With TASK, we obtain for an interstitial H atom close to the interface of amorphous HfO2 with single-layer WSe2 (on the a-HfO2 side, 5.3 Å from interface 1, bonds: 1 O at charge +1, 3 Hf at charge -1) (remark: one site in one model; shallow levels aren't counted; its depth differs with its charge) a stable charge with the Fermi level at the VBM of monolayer WSe2 of 1 e and a stable charge with the Fermi level at the CBM of monolayer WSe2 of -1 e.